Calculated properties

| Compound | Case | Functional | Remark | Result |
|---|---|---|---|---|
| O vacancy in a Ti3AlC(001)/monoclinic HfO2(001)/Ti3AlC(001) stack | in monoclinic HfO2, 4.9 Å from the outermost electrode layer at interface 1, site with 3 Hf nearest neighbours, areal density 7.5×10¹³ cm⁻² | LAK | one site in one model; not checked against measurements | defect formation energy, E_F set by the metal electrode, μ from the total energy of the O2 molecule 6.69 eV; reaction energy for O scavenging from this site by the electrode, interstitial incorporation in its interior (negative = exothermic) 2.84 eV; scavenging energy for moving this site's O into an existing C vacancy in the electrode (negative = favourable) 1.53 eV; energy to move O from this site to the nearer interface (negative if favorable) 1.14 eV |
| free pair of neutral vanadium and arsenic atoms | state: lowest found, ratio: interaction energy / unscreened nuclear repulsion energy | scalar-relativistic r2SCAN | not checked against measurements; r2SCAN's free V atom has a configuration that isn't the lowest in CCSD(T) | screening function at r = 1.5 Å 0.00130; screening function at r = 1.6 Å 0.000713; screening function at r = 1.8 Å -3.52e-05; screening function at r = 2 Å -0.000379 |
| gas-phase reaction InCl3(NMe3) → InCl3 + NMe3 | - | a collision-limit estimate on r2SCAN-D4//PBE0-D3(BJ) | not checked against measurements | upper-bound log10 k(p→∞) at 200 °C, with k in s⁻¹ 2.4; upper-bound log10 k(p→∞) at 300 °C, with k in s⁻¹ 5.2; upper-bound log10 k(p→∞) at 400 °C, with k in s⁻¹ 7.2 |
| indium gallium oxide (amorphous, 3 In per 1 Ga) | O atom (bonded to 2 In and 2 Ga at 1.88 to 2.44 Å), pristine, quenched model 1 | LAK on r2SCAN geometries | such values missed their lab check; a learned potential made the glass | ¹⁷O QCC (C_Q) -2.13 MHz |
| methylated amorphous SiO2 (a model of SiOCH), with 2.8 Si-CH3 and 1.4 OH per nm² | MoO2Cl2 adsorbed on a full inhibitor layer of acetylacetone (enol) (bound by Hacac + OH* → C5H7O2* + H2O; 0.7 per nm²), 1.45 nm² cell | transition-state theory on HSE06-D3(BJ)//r2SCAN+rVV10 | not checked against measurements; one patch of a glass that a learned potential made; the slab may have a lower form; with estimated vibrations | log10[k_des,mol (s⁻¹)] at 250 °C 11.4; log10[k_des,mol (s⁻¹)] at 400 °C 12.5; log10[k_des,mol (s⁻¹)] at 550 °C 13.2 |
| polar orthorhombic (Pca21) HfO2 with Si on 6.25% of the cation sites and uncompensated vacancies on 1.56% of the O sites | stress-free, one quasi-random Hf30Si2O63 cell, uniform polarization reversal with the polar and spacer layers swapping roles | HSE06 on r2SCAN+rVV10 geometries | another path to the same state is lower | theoretical band gap (at the transition state) 2.77 eV |
| gas-phase reaction GeH3(NiPr2) → GeH4 + iPrN=CMe2 | - | transition-state theory on CCSD(T)//PBE0-D3(BJ) | not checked against measurements | log10(k∞/s⁻¹) at 200 °C -20.7; log10(k∞/s⁻¹) at 300 °C -14.8; log10(k∞/s⁻¹) at 400 °C -10.6 |
| non-crystalline In–Ga–Zn oxide with [In]:[Ga]:[Zn] = 10:1:1 | In atom (bonded to 5 O; 3.65 Å from the defect) at an O vacancy (charge 0; the missing O was bonded to 3 In; nearest metals In at 1.8 Å, In at 2.3 Å, In at 2.3 Å, In at 3.1 Å and In at 3.6 Å) | LAK on r2SCAN geometries | such values missed their lab check, which had only other elements; a learned potential made the glass; it may ionize in a larger cell | ¹¹⁵In NQCC (C_Q) -125 MHz |
| an isolated pair of neutral Nb and Sb atoms | lowest electronic state found, classical scattering by the repulsive part of the potential, Nb striking Sb at rest, by laboratory energy | scalar-relativistic r2SCAN | not checked against measurements | cross-section for nuclear stopping at an energy of 176 eV 474 eV Å²; cross-section for nuclear stopping at an energy of 529 eV 886 eV Å²; cross-section for nuclear stopping at an energy of 1763 eV 1630 eV Å²; cross-section for nuclear stopping at an energy of 5289 eV 2640 eV Å² |
| amorphous Si3N4 film surface with NH2 and NH site densities of 4.3 and 4.3 nm⁻², respectively | reaction [C6H5S]* + MoCl5 → Cl* + [C6H5S]MoCl4 at a full inhibitor layer of benzenethiol (bound by PhSH + NH2* → C6H5S* + NH3; 3.4 per nm²), lateral cell area 1.16 nm², under 10 Pa of gas | transition-state theory on HSE06-D3(BJ)//r2SCAN+rVV10 | not checked against measurements; from a constrained structure, not a true saddle; its edge-sharing tetrahedra may be unusually reactive; one patch of a glass that a learned potential made; the slab has a lower form; with estimated vibrations | log10 of the site-normalized net reaction rate in s⁻¹ at 250 °C, with competing channels neglected -9.7; log10 of the site-normalized net reaction rate in s⁻¹ at 400 °C, with competing channels neglected -8.0; log10 of the site-normalized net reaction rate in s⁻¹ at 550 °C, with competing channels neglected -6.9 |
| reaction [Mn(H2O)6]²⁺ + C2H2N3⁻ ⇌ [Mn(C2H2N3)(H2O)5]⁺ + H2O in aqueous solution | ligand, in any protonation state: 1,2,4-triazole | PBE0-D3(BJ)/SMD//B3LYP-D4 with 12 explicit outer waters | the same calculation in ωB97M-V/SMD missed its lab check; the method's mean absolute error on like measurements is 2.2 log units | log10 of the complex formation constant at 25 °C 4.0 |
| O_i defect in amorphous In-Ga-Zn oxide, cation ratio In:Ga:Zn = 1:3:2 | site relaxing to an O–O peroxide dimer in the 0 charge state, with neighbors Ga at 1.89 Å and In at 2.13 Å on one end, Ga at 1.93 Å and In at 2.55 Å on the other | HSE06 | a learned potential made the glass; not checked against measurements, and a related check on crystals missed; one site in one model | (2-/0) defect level above the top of the valence band 1.50 eV |